Relaxed structures from a DFT study of Se on P's site at the P core of the 90° Shockley partial in InP (F-43m)

They can include metastable forms and reference structures, such as a clean host or a free molecule. Learned potentials proposed many of the starting structures, and made any amorphous part.

The defect in the dipole's cell (In288P287Se, charge -3), relaxed in r2SCAN:
576
Lattice="20.4103 -20.5032 0.021 22.9027 20.5032 -0.0398 0 0 16.707" pbc="T T T"
P 21.219 -17.526 0.016
In 23.609 -16.661 0.018
P 16.258 -14.129 0.017
P 23.509 -14.101 0.009
In 18.672 -13.266 0.015
P 11.415 -10.712 0.022
P 18.666 -10.698 0.01
In 21.079 -9.839 0.006
P 21.13 -7.278 0.005
In 8.959 -6.378 0.019
In 23.54 -6.407 0
In 30.696 -6.44 0.005
P 23.672 -3.851 -0.001
P 30.764 -3.906 0.004
P 37.693 -3.907 0.049
P 8.863 -3.82 0.021
In 3.978 -2.979 0.012
In 18.928 -3 -0.002
P 19.349 -0.465 -0.009
P 39.722 -0.453 -0.001
In 37.224 0.278 0.033
In 1.138 0.422 0.01
In 8.197 0.407 0.038
P 36.835 2.871 0.001
P 22.061 2.982 -0.011
P 29.304 2.977 -0.002
In 39.228 3.799 -0.018
In 17.377 3.898 -0.007
In 24.482 3.856 -0.008
P 31.859 6.345 0.021
P 17.444 6.439 -0.004
P 24.598 6.415 -0.01
In 34.302 7.186 -0.007
In 19.834 7.284 -0.013
In 27.02 7.267 -0.002
P 19.846 9.832 -0.01
P 27.054 9.829 -0.009
In 15.046 10.647 0.014
In 22.241 10.695 -0.016
In 29.478 10.677 0.002
P 22.193 13.247 -0.02
P 29.448 13.242 -0.014
In 17.386 14.07 0.006
In 24.593 14.105 -0.023
P 24.475 16.659 -0.033
In 19.632 17.511 -0.008
In 33.134 -2.982 0.1
P 3.566 -0.44 0.075
In 31.808 3.753 0.065
P 15.01 13.182 0.052
P 33.687 -0.539 0.233
In 14.54 0.593 0.199
In 12.055 0.598 1.47
P 12.757 -3.732 1.933
In 12.676 -6.314 2.033
P 29.953 -0.477 2.024
P 11.422 3.041 2.018
In 6.757 3.902 2.037
In 13.784 3.946 2.046
In 9.07 7.297 2.029
P 17.616 -17.522 2.099
In 20.016 -16.662 2.104
P 19.91 -14.102 2.098
P 27.088 -14.054 2.069
In 15.012 -13.3 2.107
In 22.312 -13.247 2.096
P 15.033 -10.709 2.099
P 22.285 -10.689 2.091
P 29.46 -10.667 2.071
In 31.874 -9.87 2.077
In 10.22 -9.788 2.112
In 17.456 -9.842 2.1
In 24.684 -9.82 2.09
P 17.515 -7.272 2.104
P 24.72 -7.268 2.086
P 31.869 -7.341 2.073
P 10.237 -7.194 2.104
In 19.94 -6.416 2.097
In 27.124 -6.414 2.08
P 20.088 -3.856 2.104
P 27.218 -3.865 2.073
P 5.239 -3.816 2.112
In 22.513 -2.977 2.09
In 29.617 -3.008 2.065
In 7.659 -2.916 2.147
In 15.281 -2.94 2.062
In 36.549 -2.917 2.132
P 15.898 -0.451 2.118
P 36.047 -0.455 2.143
P 22.863 -0.431 2.097
In 4.805 0.433 2.14
In 18.27 0.415 2.107
In 40.909 0.428 2.052
In 25.282 0.457 2.075
P 4.397 2.979 2.08
P 18.502 2.972 2.08
P 25.672 2.999 2.086
In 35.546 3.635 2.094
In 20.894 3.849 2.083
In 28.133 3.843 2.098
P 35.504 6.27 2.079
P 21.004 6.406 2.078
P 28.227 6.411 2.09
P 13.84 6.479 2.075
In 30.677 7.223 2.12
In 16.247 7.267 2.082
In 23.405 7.279 2.078
P 16.251 9.807 2.092
P 23.44 9.838 2.075
P 30.706 9.813 2.09
In 18.642 10.667 2.081
In 25.849 10.702 2.077
P 18.6 13.208 2.081
P 25.82 13.262 2.071
In 20.98 14.09 2.071
In 28.235 14.127 2.075
P 20.87 16.635 2.062
In 23.245 17.509 2.057
P 22.91 20.056 2.06
In 34.236 -6.427 2.157
P 34.195 -3.898 2.238
P 33.027 2.828 2.159
P 7.26 -0.375 2.259
In 32.438 0.262 2.288
P 12.318 -0.424 3.857
In 37.416 0.397 4.02
P 30.662 -4.052 4.129
In 11.649 -2.892 4.092
In 28.838 0.419 4.08
P 14.916 2.97 4.12
P 7.876 3.11 4.15
In 10.266 3.947 4.117
P 10.26 6.489 4.12
P 21.23 -17.518 4.195
In 23.626 -16.661 4.193
P 16.292 -14.098 4.19
P 23.511 -14.104 4.185
In 18.703 -13.247 4.188
In 25.904 -13.245 4.175
P 11.421 -10.698 4.196
P 18.684 -10.685 4.184
P 25.862 -10.694 4.175
In 28.26 -9.858 4.164
In 13.833 -9.787 4.176
In 21.095 -9.831 4.181
P 21.146 -7.273 4.179
P 28.261 -7.321 4.167
P 13.862 -7.197 4.157
In 30.676 -6.565 4.161
In 16.311 -6.378 4.188
In 23.552 -6.4 4.174
In 9.039 -6.247 4.195
P 37.745 -3.9 4.172
P 16.427 -3.813 4.197
P 23.689 -3.846 4.173
P 9.076 -3.638 4.205
In 3.958 -2.987 4.192
In 18.893 -2.977 4.187
In 26.099 -2.977 4.162
P 3.575 -0.443 4.188
P 26.428 -0.432 4.164
P 39.84 -0.439 4.175
In 1.168 0.435 4.173
In 14.712 0.396 4.195
In 21.738 0.439 4.21
P 29.347 2.95 4.182
P 36.902 2.948 4.174
P 22.066 2.987 4.174
In 17.307 3.824 4.158
In 39.299 3.84 4.152
In 24.484 3.868 4.169
P 31.882 6.311 4.213
P 17.41 6.38 4.165
P 24.606 6.43 4.167
In 19.804 7.248 4.165
In 34.31 7.206 4.156
In 12.658 7.303 4.164
In 27.027 7.295 4.167
P 12.649 9.838 4.164
P 19.834 9.8 4.164
P 27.079 9.863 4.164
In 15.056 10.648 4.175
In 22.227 10.679 4.163
In 29.506 10.733 4.164
P 15.036 13.182 4.189
P 22.189 13.231 4.159
P 29.516 13.316 4.158
In 17.412 14.069 4.167
In 24.585 14.097 4.158
P 24.464 16.649 4.152
In 19.685 17.515 4.154
In 32.972 -3.092 4.332
P 19.32 -0.441 4.251
In 31.878 3.7 4.253
In 8.371 0.594 4.388
P 32.296 -0.614 4.94
In 10.852 0.592 5.658
P 30.264 -0.614 5.941
P 36.315 -0.472 6.119
In 29.635 -3.097 6.206
In 36.562 -3.021 6.237
P 11.431 3.043 6.181
In 13.82 3.865 6.224
In 28.128 3.86 6.231
P 13.834 6.421 6.236
In 16.233 7.247 6.25
In 9.071 7.29 6.222
In 25.844 10.692 6.25
P 18.611 13.196 6.244
P 25.812 13.249 6.246
In 28.225 14.108 6.24
P 20.884 16.639 6.244
In 23.261 17.519 6.249
P 17.627 -17.511 6.294
In 20.031 -16.656 6.291
P 19.915 -14.096 6.282
P 27.087 -14.058 6.279
In 15.073 -13.236 6.276
In 22.319 -13.245 6.277
P 15.057 -10.663 6.264
P 22.289 -10.685 6.272
P 29.46 -10.668 6.258
In 31.866 -9.853 6.278
In 10.222 -9.781 6.28
In 17.481 -9.822 6.271
In 24.688 -9.817 6.261
P 17.535 -7.26 6.263
P 24.725 -7.264 6.263
P 31.863 -7.318 6.277
P 10.236 -7.189 6.282
In 34.265 -6.505 6.3
In 19.959 -6.408 6.267
In 27.132 -6.427 6.258
In 12.675 -6.312 6.269
P 34.232 -3.971 6.345
P 20.109 -3.853 6.262
P 27.227 -3.876 6.254
P 5.219 -3.843 6.272
P 12.744 -3.725 6.275
In 22.535 -2.977 6.265
In 7.627 -2.924 6.273
In 15.247 -2.921 6.308
P 7.011 -0.434 6.322
P 22.931 -0.436 6.275
In 4.645 0.429 6.314
In 18.096 0.428 6.324
In 40.961 0.448 6.254
In 25.339 0.462 6.264
P 4.383 2.987 6.272
P 18.47 2.972 6.256
P 25.679 3.009 6.255
In 20.874 3.842 6.254
In 35.677 3.825 6.263
In 6.755 3.894 6.266
P 20.993 6.401 6.255
P 28.228 6.424 6.253
P 35.561 6.396 6.256
In 23.396 7.274 6.251
In 30.67 7.256 6.261
P 16.25 9.79 6.253
P 23.434 9.832 6.252
P 30.702 9.836 6.254
In 18.642 10.653 6.251
In 20.99 14.089 6.25
P 22.969 20.074 6.258
P 15.64 -0.382 6.425
P 33.252 2.911 6.352
In 33.971 0.414 6.578
P 10.583 -0.439 8.032
In 29.135 0.439 8.178
In 37.399 0.377 8.225
In 28.287 -9.8 8.343
P 13.899 -7.239 8.335
P 28.32 -7.249 8.35
P 30.807 -3.852 8.34
P 37.733 -3.932 8.32
In 26.132 -2.954 8.34
In 11.277 -2.909 8.267
P 39.805 -0.454 8.33
P 26.636 -0.422 8.265
In 21.759 0.44 8.345
P 7.934 2.985 8.332
P 22.058 2.99 8.343
P 29.393 2.988 8.288
P 14.996 3.106 8.336
In 39.297 3.838 8.349
In 10.292 3.902 8.281
In 17.371 3.904 8.347
In 24.476 3.868 8.335
P 10.255 6.449 8.304
P 17.439 6.444 8.345
P 24.592 6.425 8.342
P 31.882 6.371 8.347
In 34.316 7.234 8.347
In 12.655 7.266 8.324
In 19.83 7.286 8.344
In 27.015 7.274 8.34
P 12.648 9.806 8.336
P 19.845 9.832 8.346
P 27.053 9.836 8.341
In 15.058 10.61 8.344
In 22.241 10.695 8.343
In 29.475 10.687 8.344
P 22.198 13.246 8.343
P 29.447 13.25 8.337
In 17.415 14.033 8.329
In 24.599 14.105 8.34
P 24.486 16.658 8.339
In 19.673 17.494 8.327
P 21.229 -17.517 8.388
In 23.62 -16.652 8.381
P 16.283 -14.097 8.374
P 23.518 -14.091 8.369
In 18.699 -13.245 8.372
In 25.899 -13.19 8.353
P 11.421 -10.678 8.378
P 18.682 -10.679 8.366
P 25.882 -10.642 8.352
In 13.846 -9.813 8.36
In 21.096 -9.824 8.362
P 21.149 -7.262 8.36
In 8.96 -6.374 8.374
In 16.339 -6.404 8.357
In 23.561 -6.393 8.355
In 30.728 -6.413 8.36
P 8.863 -3.817 8.377
P 16.488 -3.849 8.351
P 23.715 -3.833 8.352
In 3.988 -2.98 8.377
In 18.933 -2.992 8.357
P 19.354 -0.456 8.351
In 1.177 0.435 8.415
In 8.196 0.408 8.396
P 36.893 2.923 8.354
In 31.889 3.788 8.364
P 15.038 13.143 8.358
In 33.235 -3.104 8.503
P 3.592 -0.438 8.452
In 14.534 0.595 8.557
P 34.022 -0.649 8.986
In 12.051 0.597 9.826
P 35.99 -0.621 10.095
P 12.758 -3.728 10.289
P 27.087 -14.05 10.427
P 22.293 -10.681 10.449
P 29.451 -10.665 10.431
In 31.857 -9.868 10.442
In 24.693 -9.809 10.446
P 24.739 -7.254 10.441
P 31.846 -7.332 10.45
In 27.143 -6.393 10.436
In 12.678 -6.31 10.391
P 27.267 -3.838 10.43
In 36.558 -3.119 10.417
In 22.539 -2.968 10.437
In 29.678 -2.999 10.433
In 15.281 -2.937 10.417
P 22.948 -0.427 10.419
P 30.032 -0.45 10.377
In 25.404 0.444 10.364
P 4.401 2.981 10.443
P 11.421 3.041 10.372
P 18.5 2.98 10.434
P 25.691 2.997 10.405
In 35.54 3.671 10.431
In 28.146 3.829 10.393
In 6.759 3.906 10.396
In 13.783 3.944 10.401
In 20.892 3.857 10.437
P 35.504 6.289 10.426
P 21.001 6.413 10.436
P 28.234 6.401 10.414
P 13.84 6.477 10.43
In 9.068 7.297 10.387
In 16.248 7.262 10.437
In 23.404 7.281 10.435
In 30.67 7.25 10.438
P 16.251 9.801 10.443
P 23.439 9.839 10.435
P 30.704 9.832 10.43
In 18.64 10.667 10.436
In 25.85 10.699 10.433
P 18.595 13.211 10.436
P 25.821 13.259 10.433
In 20.978 14.089 10.43
In 28.237 14.124 10.434
P 20.86 16.638 10.425
In 23.239 17.511 10.42
P 22.874 20.058 10.429
P 17.618 -17.518 10.479
In 20.023 -16.657 10.476
P 19.91 -14.098 10.462
In 15.02 -13.293 10.464
In 22.314 -13.241 10.456
P 15.037 -10.704 10.455
In 10.222 -9.78 10.473
In 17.461 -9.838 10.456
P 17.523 -7.267 10.458
P 10.238 -7.188 10.461
In 34.268 -6.608 10.494
In 19.95 -6.41 10.45
P 5.242 -3.819 10.476
P 20.109 -3.849 10.454
In 7.661 -2.918 10.507
P 15.898 -0.448 10.472
In 4.816 0.436 10.517
In 18.267 0.423 10.461
In 40.865 0.433 10.454
P 33.002 2.928 10.51
P 34.247 -4.099 10.569
P 7.267 -0.376 10.621
In 32.404 0.428 10.593
P 12.319 -0.424 12.213
In 11.65 -2.892 12.448
P 16.251 -14.147 12.549
P 23.513 -14.099 12.542
In 18.668 -13.276 12.548
In 25.906 -13.232 12.532
P 18.67 -10.708 12.539
P 25.872 -10.677 12.531
In 13.831 -9.794 12.536
In 21.084 -9.841 12.536
In 28.269 -9.825 12.524
P 21.146 -7.28 12.532
P 28.283 -7.279 12.529
P 13.863 -7.203 12.511
In 30.688 -6.467 12.542
In 16.311 -6.381 12.542
In 23.554 -6.399 12.528
P 30.712 -3.923 12.546
P 37.705 -3.902 12.547
P 16.431 -3.815 12.547
P 23.707 -3.843 12.521
In 18.899 -2.976 12.532
In 26.122 -2.967 12.523
P 39.581 -0.454 12.451
P 3.553 -0.446 12.546
P 26.479 -0.423 12.493
In 1.139 0.428 12.542
In 14.713 0.397 12.549
In 21.771 0.433 12.524
In 28.9 0.459 12.492
P 36.802 2.876 12.514
P 14.919 2.971 12.474
P 22.078 2.984 12.515
P 29.307 2.995 12.513
P 7.879 3.108 12.505
In 17.308 3.83 12.515
In 39.228 3.78 12.516
In 10.267 3.945 12.473
In 24.501 3.855 12.505
P 17.408 6.387 12.526
P 24.614 6.418 12.512
P 31.856 6.383 12.544
P 10.259 6.486 12.474
In 34.309 7.195 12.528
In 12.656 7.297 12.517
In 19.802 7.256 12.524
In 27.038 7.276 12.509
P 12.646 9.831 12.516
P 19.827 9.81 12.526
P 27.083 9.848 12.513
In 15.062 10.61 12.544
In 22.223 10.681 12.522
In 29.507 10.726 12.52
P 22.179 13.235 12.522
P 29.518 13.309 12.514
In 17.395 14.062 12.525
In 24.578 14.095 12.516
P 24.452 16.648 12.513
In 19.641 17.52 12.501
P 21.232 -17.52 12.558
In 23.627 -16.656 12.552
P 11.422 -10.707 12.552
In 9.039 -6.249 12.554
P 9.079 -3.641 12.562
In 3.949 -2.99 12.551
P 19.343 -0.441 12.587
In 37.025 0.294 12.572
In 31.788 3.809 12.6
P 15.038 13.134 12.575
In 33.119 -3.204 12.65
Se 33.494 -0.602 12.691
In 8.379 0.593 12.748
In 10.857 0.592 14.016
P 11.436 3.043 14.535
P 17.585 -17.542 14.639
In 19.993 -16.68 14.638
P 19.895 -14.116 14.635
P 27.085 -14.06 14.631
In 15.002 -13.312 14.635
In 22.301 -13.255 14.629
P 15.029 -10.72 14.616
P 22.282 -10.693 14.626
P 29.453 -10.671 14.61
In 17.453 -9.855 14.624
In 31.856 -9.854 14.623
In 10.223 -9.792 14.639
In 24.681 -9.815 14.615
P 17.521 -7.287 14.614
P 24.724 -7.26 14.618
P 31.849 -7.324 14.628
P 10.238 -7.198 14.637
In 19.945 -6.424 14.616
In 27.129 -6.399 14.619
In 12.675 -6.317 14.623
P 20.099 -3.866 14.608
P 5.218 -3.849 14.624
P 27.241 -3.847 14.619
P 12.747 -3.729 14.628
In 22.524 -2.987 14.606
In 29.644 -2.979 14.646
In 7.625 -2.926 14.626
P 22.916 -0.446 14.607
P 29.988 -0.445 14.589
In 40.783 0.395 14.568
In 25.323 0.455 14.585
P 4.388 2.984 14.624
P 18.479 2.97 14.606
P 25.669 3.001 14.605
In 35.502 3.62 14.638
In 20.887 3.836 14.6
In 6.757 3.893 14.619
In 13.824 3.865 14.578
In 28.115 3.857 14.615
P 35.495 6.257 14.61
P 13.837 6.419 14.588
P 21 6.396 14.606
P 28.223 6.421 14.61
In 9.068 7.289 14.573
In 16.234 7.251 14.617
In 23.406 7.263 14.601
In 30.664 7.255 14.639
P 16.247 9.794 14.637
P 23.437 9.823 14.604
P 30.701 9.834 14.616
In 18.633 10.672 14.613
In 25.849 10.68 14.601
P 18.584 13.218 14.62
P 25.811 13.239 14.597
In 20.966 14.102 14.605
In 28.225 14.1 14.595
P 20.84 16.652 14.599
In 23.221 17.524 14.596
P 22.851 20.071 14.579
In 34.25 -6.516 14.676
P 34.245 -4.008 14.743
In 36.569 -2.979 14.657
In 15.25 -2.922 14.658
P 36.005 -0.539 14.696
P 7.01 -0.437 14.673
In 4.644 0.425 14.661
In 18.11 0.425 14.663
P 32.979 2.86 14.664
P 15.65 -0.383 14.774
In 32.446 0.307 14.936
P 10.585 -0.441 16.386
In 11.279 -2.911 16.619
In 10.294 3.902 16.633
In 25.89 -13.201 16.704
P 25.87 -10.655 16.704
In 13.835 -9.834 16.709
In 28.273 -9.817 16.696
P 13.894 -7.256 16.685
P 28.293 -7.273 16.702
In 16.332 -6.415 16.706
P 16.483 -3.859 16.702
In 26.08 -2.971 16.697
P 26.42 -0.426 16.693
In 21.753 0.434 16.685
In 28.842 0.441 16.661
P 7.937 2.984 16.683
P 15.001 3.105 16.69
P 10.257 6.449 16.654
In 12.658 7.265 16.673
P 12.65 9.803 16.677
